When trigonal Bi₂SnPbK₂ (P3m1) is calculated with PET-OMat-S (machine-learned potential), the incompressibility is 18 GPa.

We ran rev-vdW-DF2 on orthorhombic AgSbSe (Pmn2₁) and found that its E_form is 0.0 eV per atom.

When cubic TaGaO₄ (F-43m) is calculated with WC, the E_form is -2.3 eV per atom.

We ran PET-OMat-S (machine-learned potential) on orthorhombic Cu₃AgRu₂ (Amm2) (at 3 GPa) and found that its frequency of the lowest Γ-point optical mode (negative values denote imaginary frequencies) is 55.96 cm⁻¹.